First-principles data

subsurface F interstitial in CoSi2(110) (Co/Si termination), least tightly bound of 8 adsorbed F per cell (9.9 per nm²), incorporated at its most favorable site up to 2.15 Å into the slab, with the others kept on the surface
functional: rev-vdW-DF2
remark: this method missed its lab check on pure metals; the layer reconstructs the surface, and other reconstructions may be lower; reference state: metastable, as a structure with a displaced host atom lies lower
energy relative to the F adatom: 3.04 eV